{"formula": "amorphous InGaZnO4 of low density (5.24 g/cm³)", "case": "Zn atom (bonded to 4 O; 3.47 Å from the defect) at an O vacancy holding one H (charge -1; as H on metal; the missing O was bonded to 1 In, 1 Ga and 1 Zn; nearest metals In at 1.5 Å, Ga at 1.7 Å, Zn at 1.9 Å, Zn at 3.4 Å and Zn at 3.4 Å)", "xc": "LAK on r2SCAN geometries", "remark": "such values missed their lab check; a learned potential made the glass; metals trap two of the electrons, and in HSE06 such forms are almost never as stable as charge +1", "QCC C_Q for Zn-67 [MHz]": 20.6}